GGA-PBEsol run on BaPdSnSi2 in I4mm finished: elastic stiffness c33 = 126.2 GPa, elastic stiffness c44 = 47.02 GPa, direction-averaged Drude plasma frequency = 5.034 eV, ab-plane unscreened plasma frequency = 5.534 eV, Drude plasma frequency for light polarized along c = 3.844 eV, orientationally averaged ρλ figure of merit = 15.73 10⁻¹⁶ Ω m²
rVV10 run on Hf2PSe2 in R-3m, No. 166 finished: elastic stiffness c33 = 62.29 GPa, elastic stiffness c44 = 16.61 GPa, Poisson's ratio (Hill) = 0.251
GGA-PBEsol run on LaRhSi in P4/nmm finished: elastic stiffness c33 = 60.52 GPa, elastic stiffness c44 = 25.25 GPa, Poisson's ratio (Hill) = 0.265, longitudinal wave speed cL in a polycrystal = 4.017 km s⁻¹, transverse wave speed cT in a polycrystalline solid = 2.272 km s⁻¹, elastic-constant Debye temperature TD = 275.4 K
GGA-PBEsol run on BaSrWMoO8 in I-4, No. 82 finished: elastic stiffness c33 = 91.12 GPa, elastic stiffness c44 = 29.08 GPa, maximum phonon frequency at Γ (simulation cell) = 921.6 cm-1, mixing energy relative to Ba2WMoO8 and Sr2WMoO8 in the I-4 structure = 9.069 meV per atom, Poisson's ratio (Hill) = 0.312, longitudinal wave speed cL in a polycrystal = 4.289 km s⁻¹
HSE06+D3(BJ) run on Mo3HfS7Te in P3m1, No. 156 finished: elastic stiffness c33 = 83.01 GPa, elastic stiffness c44 = 19.61 GPa, Poisson's ratio (Hill) = 0.250
vdW-DF-cx run on Na2ThAs2 in P-3m1, No. 164 finished: elastic stiffness c33 = 56.68 GPa, elastic stiffness c44 = 26.64 GPa, Poisson's ratio (Hill) = 0.246, longitudinal wave speed cL in a polycrystal = 3.852 km s⁻¹, transverse wave speed cT in a polycrystalline solid = 2.236 km s⁻¹, elastic-constant Debye temperature TD = 248.6 K
HSE run on TaPdGe2 in P4/nmm, No. 129 finished: elastic stiffness c33 = 249.7 GPa, elastic stiffness c44 = 89.64 GPa, Poisson's ratio (Hill) = 0.303, longitudinal wave speed cL in a polycrystal = 4.891 km s⁻¹, transverse wave speed cT in a polycrystalline solid = 2.601 km s⁻¹, elastic-constant Debye temperature TD = 343.7 K
GGA-PBEsol run on YPt2Al3 in P6/mmm, No. 191 finished: elastic stiffness c33 = 310.2 GPa, elastic stiffness c44 = 76.91 GPa, Poisson's ratio (Hill) = 0.276, longitudinal wave speed cL in a polycrystal = 5.161 km s⁻¹, transverse wave speed cT in a polycrystalline solid = 2.873 km s⁻¹, elastic-constant Debye temperature TD = 368.8 K
GGA-PBEsol run on ScSnTe in P4/nmm, No. 129 finished: elastic stiffness c33 = 118.1 GPa, elastic stiffness c44 = 27.31 GPa, Poisson's ratio (Hill) = 0.257, longitudinal wave speed cL in a polycrystal = 4.254 km s⁻¹, transverse wave speed cT in a polycrystalline solid = 2.434 km s⁻¹, elastic-constant Debye temperature TD = 278.4 K
HSE run on TiMoZn4 in P4/mmm, No. 123 finished: elastic stiffness c33 = 161.0 GPa, elastic stiffness c44 = 97.30 GPa, Poisson's ratio (Hill) = 0.301, longitudinal wave speed cL in a polycrystal = 5.063 km s⁻¹, transverse wave speed cT in a polycrystalline solid = 2.703 km s⁻¹, elastic-constant Debye temperature TD = 366.3 K
GGA-PBEsol run on Ba2HfS2Se2 in I4/mmm, No. 139 finished: elastic stiffness c33 = 106.5 GPa, elastic stiffness c44 = 19.29 GPa, Poisson's ratio (Hill) = 0.281, longitudinal wave speed cL in a polycrystal = 4.165 km s⁻¹, transverse wave speed cT in a polycrystalline solid = 2.300 km s⁻¹, elastic-constant Debye temperature TD = 251.9 K
PBEsol0+SOC run on LiSc2NbO6 in R3 finished: elastic stiffness c33 = 165.4 GPa, elastic stiffness c44 = 62.42 GPa, Poisson's ratio (Hill) = 0.254, longitudinal wave speed cL in a polycrystal = 7.063 km s⁻¹, transverse wave speed cT in a polycrystalline solid = 4.057 km s⁻¹, elastic-constant Debye temperature TD = 598.8 K
GGA-PBEsol run on Zn3Cd3SeTe5 in P3m1, No. 156 finished: elastic stiffness c33 = 88.43 GPa, elastic stiffness c44 = 14.47 GPa, Poisson's ratio (Hill) = 0.333, longitudinal wave speed cL in a polycrystal = 3.441 km s⁻¹, transverse wave speed cT in a polycrystalline solid = 1.721 km s⁻¹, elastic-constant Debye temperature TD = 184.9 K
SOGGA run on Li2MgHgSb2 in P-4m2, No. 115 finished: elastic stiffness c33 = 64.78 GPa, elastic stiffness c44 = 25.02 GPa, Poisson's ratio (Hill) = 0.276, longitudinal wave speed cL in a polycrystal = 3.593 km s⁻¹, transverse wave speed cT in a polycrystalline solid = 2.000 km s⁻¹, elastic-constant Debye temperature TD = 230.2 K
optPBE-vdW run on Ti3CuAl2 in P4/mmm finished: elastic stiffness c33 = 156.1 GPa, elastic stiffness c44 = 96.61 GPa, direction-averaged Drude plasma frequency = 3.479 eV, ab-plane unscreened plasma frequency = 3.715 eV, Drude plasma frequency for light polarized along c = 2.951 eV, orientationally averaged ρλ figure of merit = 12.92 10⁻¹⁶ Ω m²
GGA-PBEsol run on HfSc2B6 in P6/mmm, No. 191 finished: elastic stiffness c33 = 416.2 GPa, elastic stiffness c44 = 228.4 GPa, Poisson's ratio (Hill) = 0.120, longitudinal wave speed cL in a polycrystal = 9.093 km s⁻¹, transverse wave speed cT in a polycrystalline solid = 5.974 km s⁻¹, elastic-constant Debye temperature TD = 911.1 K
GGA-PBEsol run on CaPdRhP2 in I-4m2, No. 119 finished: elastic stiffness c33 = 248.9 GPa, elastic stiffness c44 = 67.56 GPa, direction-averaged Drude plasma frequency = 3.842 eV, ab-plane unscreened plasma frequency = 2.861 eV, Drude plasma frequency for light polarized along c = 5.282 eV, orientationally averaged ρλ figure of merit = 18.16 10⁻¹⁶ Ω m²
GGA-PBEsol run on LiNaGa2S4 in I-4, No. 82 finished: elastic stiffness c33 = 39.80 GPa, elastic stiffness c44 = 25.80 GPa, maximum phonon frequency at Γ (simulation cell) = 361.5 cm-1, Poisson's ratio (Hill) = 0.337, longitudinal wave speed cL in a polycrystal = 4.604 km s⁻¹, transverse wave speed cT in a polycrystalline solid = 2.281 km s⁻¹
r²SCAN run on Ti4RhAu3 in I4/mmm, No. 139 finished: elastic stiffness c33 = 269.3 GPa, elastic stiffness c44 = 97.41 GPa, Poisson's ratio (Hill) = 0.339, longitudinal wave speed cL in a polycrystal = 4.688 km s⁻¹, transverse wave speed cT in a polycrystalline solid = 2.314 km s⁻¹, elastic-constant Debye temperature TD = 306.8 K
GGA-PBEsol run on MgSn2S3 in P-3m1, No. 164 finished: elastic stiffness c33 = 100.7 GPa, elastic stiffness c44 = 45.72 GPa, Poisson's ratio (Hill) = 0.291, longitudinal wave speed cL in a polycrystal = 4.900 km s⁻¹, transverse wave speed cT in a polycrystalline solid = 2.660 km s⁻¹, elastic-constant Debye temperature TD = 316.1 K
GGA-PBEsol run on NaSr2InBr6 in R3, No. 146 finished: elastic stiffness c33 = 22.14 GPa, elastic stiffness c44 = 7.28 GPa, Poisson's ratio (Hill) = 0.378, longitudinal wave speed cL in a polycrystal = 2.675 km s⁻¹, transverse wave speed cT in a polycrystalline solid = 1.185 km s⁻¹, elastic-constant Debye temperature TD = 121.2 K
GGA-PBEsol run on ScTi2PdN in I4/mcm finished: elastic stiffness c33 = 262.6 GPa, elastic stiffness c44 = 74.57 GPa, Poisson's ratio (Hill) = 0.293, longitudinal wave speed cL in a polycrystal = 6.830 km s⁻¹, transverse wave speed cT in a polycrystalline solid = 3.696 km s⁻¹, elastic-constant Debye temperature TD = 507.5 K
GGA-PBEsol run on TiVC in P4/nmm finished: elastic stiffness c33 = 364.5 GPa, elastic stiffness c44 = 123.4 GPa, direction-averaged Drude plasma frequency = 4.160 eV, ab-plane unscreened plasma frequency = 4.365 eV, Drude plasma frequency for light polarized along c = 3.716 eV, orientationally averaged ρλ figure of merit = 9.315 10⁻¹⁶ Ω m²
GGA-PBEsol run on Nb2W2MoC5 in P3m1, No. 156 finished: elastic stiffness c33 = 856.8 GPa, elastic stiffness c44 = 169.7 GPa, Poisson's ratio (Hill) = 0.263, longitudinal wave speed cL in a polycrystal = 7.415 km s⁻¹, transverse wave speed cT in a polycrystalline solid = 4.203 km s⁻¹, elastic-constant Debye temperature TD = 632.5 K
GGA-PBEsol run on InGaAlAs3 in P3m1 finished: elastic stiffness c33 = 129.9 GPa, elastic stiffness c44 = 30.89 GPa, Poisson's ratio (Hill) = 0.270, Vickers hardness (empirical model) = 5.297 GPa, longitudinal wave speed cL in a polycrystal = 4.755 km s⁻¹, transverse wave speed cT in a polycrystalline solid = 2.668 km s⁻¹
GGA-PBEsol run on LiLaS2 in P-3m1, No. 164 finished: elastic stiffness c33 = 77.00 GPa, elastic stiffness c44 = 3.53 GPa, Poisson's ratio (Hill) = 0.356
GGA-PBEsol run on ZrRuRh2B in P4/mmm, No. 123 finished: elastic stiffness c33 = 470.9 GPa, elastic stiffness c44 = 111.3 GPa, direction-averaged Drude plasma frequency = 3.705 eV, ab-plane unscreened plasma frequency = 3.294 eV, Drude plasma frequency for light polarized along c = 4.414 eV, orientationally averaged ρλ figure of merit = 12.82 10⁻¹⁶ Ω m²
GGA-PBEsol run on Hf4AgGaN2 in P-6m2, No. 187 finished: elastic stiffness c33 = 270.8 GPa, elastic stiffness c44 = 67.15 GPa, Poisson's ratio (Hill) = 0.291, longitudinal wave speed cL in a polycrystal = 4.695 km s⁻¹, transverse wave speed cT in a polycrystalline solid = 2.549 km s⁻¹, elastic-constant Debye temperature TD = 340.2 K
rVV10 run on ZrRuCl6 in P31m finished: elastic stiffness c33 = 78.61 GPa, elastic stiffness c44 = 4.49 GPa, Poisson's ratio (Hill) = 0.290
GGA-PBEsol run on ordered MgS0.5Te0.5 in P3m1, No. 156 finished: elastic stiffness c33 = 64.71 GPa, elastic stiffness c44 = 11.99 GPa, Poisson's ratio (Hill) = 0.358, longitudinal wave speed cL in a polycrystal = 4.443 km s⁻¹, transverse wave speed cT in a polycrystalline solid = 2.091 km s⁻¹, elastic-constant Debye temperature TD = 232.2 K
HSE run on BaPBiO6 in P312, No. 149 finished: elastic stiffness c33 = 130.8 GPa, elastic stiffness c44 = 35.02 GPa, Poisson's ratio (Hill) = 0.315, longitudinal wave speed cL in a polycrystal = 5.260 km s⁻¹, transverse wave speed cT in a polycrystalline solid = 2.736 km s⁻¹, elastic-constant Debye temperature TD = 374.1 K
GGA-PBEsol run on Ti2TaNbN4 in P3m1, No. 156 finished: elastic stiffness c33 = 377.8 GPa, elastic stiffness c44 = 39.30 GPa, Poisson's ratio (Hill) = 0.392, longitudinal wave speed cL in a polycrystal = 6.471 km s⁻¹, transverse wave speed cT in a polycrystalline solid = 2.727 km s⁻¹, elastic-constant Debye temperature TD = 397.1 K